First-principles data

Formula & Case & Method & Remark & Calculated harmonic O-H stretch frequency [cm-1] & O-H bond length [Å] & Bader charge on H [e] \\
\hline
H_i defect in amorphous In-Si oxide, cation ratio In:Si = 14:1 & charge -1 (hydroxyl), O–In bond lengths 2.14, 2.38 and 2.63 Å, H to next O 1.72 Å & r2SCAN & a learned potential made the glass; this method's wavenumbers just missed their lab check & 3374 & 0.981 & 0.58 \\
interstitial H in amorphous In-Y oxide (In:Y = 5:1) & charge -1, as a hydroxyl whose O is bonded to In at 2.14 Å, Y at 2.24 Å, with the next O 2.09 Å from H & r2SCAN & a learned potential made the glass; this method's wavenumbers just missed their lab check & 3653 & 0.969 & 0.57 \\